Computed values

When O-site S in beta-gallium oxide (C2/m, No. 12) (O site, CN = 3 (Ga), d_avg = 1.91 Å, M = 1 μB (q = +3), 0 μB (q = +2)) is calculated with HISS (remark: one charge is never the lowest (negative U); the host also self-traps holes; such barriers missed their lab check, and real ones can be far lower), the height of the crossing point above the initial-state minimum in the configuration coordinate diagram, hole capture at q = +2 is 0.00 eV and the nonradiative hole capture barrier in the Marcus approximation, charge state +2 before capture is 0.01 eV.
When Si on Al's site next to a vacancy of N in wurtzite AlN (P63mc) (net spin 0 μB at charge -2 and 1 μB at charge -3) is calculated with HISS (remark: one charge is never the lowest (negative U); one vibration describes it poorly; such barriers missed their lab check, and real ones can be far lower), the classical barrier for electron capture at charge state -2 (configuration-coordinate diagram) is 0.02 eV and the Marcus activation energy for electron capture by the defect in charge state -2 is 0.00 eV.
We ran hybrid DFT (HSE06) on Ga-site Fe complexed with Ga-site Al in wurtzite gallium nitride (P6₃mc, No. 186) (total magnetization (μB): 5 for q = 0, 4 for q = -1) (remark: such barriers missed their lab check, and real ones can be far lower) and found that its classical barrier for electron capture at charge state 0 (configuration-coordinate diagram) is 0.00 eV, its Marcus activation energy for electron capture by the defect in charge state 0 is 0.00 eV, its height of the crossing point above the initial-state minimum in the configuration coordinate diagram, hole capture at q = -1 is 2.09 eV and its nonradiative hole capture barrier in the Marcus approximation, charge state -1 before capture is 2.09 eV.
We ran HISS on Y on Ti's site in rutile TiO2 (P42/mnm) (net spin 1 μB at charge 0 and 0 μB at charge -1) (remark: depends on the cell's size; the host also self-traps holes; from an extrapolated curve; such barriers missed their lab check, and real ones can be far lower) and found that its height of the crossing point above the initial-state minimum in the configuration coordinate diagram, hole capture at q = -1 is 0.09 eV and its nonradiative hole capture barrier in the Marcus approximation, charge state -1 before capture is 0.09 eV.